First-principles data

rhombohedral Mn₃WO₆ (R3̄); r²SCAN+U+rVV10; ρ 6.22 g/cc; E_hull (compound itself excluded from the hull) 22 meV/atom
BiTiNbO6 (Pna21); HSE06; theoretical direct gap Eg^dir 3.70 eV; theoretical Eg (with SOC) 3.57 eV
rock-salt CsF (Fm-3m); r²SCAN; formation energy -2.86 eV/atom [measured: formation enthalpy -530.8 kJ/mol (B1, 298 K)]
tetragonal Mg₂CdZnSe₄ (I4̄2m); HSE06; theoretical E_gap 2.65 eV
NaZr4Te8 (R-3m); r²SCAN; bulk modulus 19 GPa
monoclinic Na₇LiSr₈Mn₈H₄₈ (Cm); r²SCAN; elastic shear modulus 22 GPa; Young's modulus of elasticity 56 GPa
Bi16Sc15TaO48 (R3); HSE06; theoretical E_gap 1.63 eV
tetragonal Sc₄Sn₂N (I4/mmm), (100) slab; r²SCAN; r2SCAN E_ads(CH₄, molecular) -0.25 eV
tetragonal LaPd₂O₄ (I4₁/a); r²SCAN; formation energy -1.77 eV/atom
trigonal LaGeI (P3̄m1), element: I; r²SCAN+rVV10; principal EFG component Vzz at I 0.75 10²¹ V/m²; EFG asymmetry parameter η at I 0.00; ¹²⁷I nuclear quadrupole coupling constant 12.6 MHz; highest ν_NQR(¹²⁷I) 3.80 MHz
rhombohedral Sc₃IrO₆ (R3̄), missing Ir atom; r²SCAN, against HSE06's band edges; depth ΔE of the deepest defect level from the closer of Ec and Ev 1.12 eV
ε-Ti₂N, (211) slab; r²SCAN; E_vac − EF 3.36 eV
monoclinic ScNi₃As₂ (C2/m), C in an interstitial position; r²SCAN; Eb of one added C atom -1.90 eV; effective volume of one added carbon atom 9.8 Å^3; change in total cell magnetisation on addition of one carbon atom 0.00 Bohr magnetons
Fe3Pt4Ag (P4/mmm); r²SCAN; magnetization M 1.44 μB per atom
triclinic NaLi₁₆Tl₁₅Zn₁₆S₃₂ (P1); r²SCANh; theoretical E_gap 2.81 eV
cubic Ag₆CdCl₈ (Fm3̄m), (100) slab; r²SCAN+rVV10; E_vac − E_CBM (semilocal DFT) 4.10 eV; ionisation potential from a semi-local functional 5.71 eV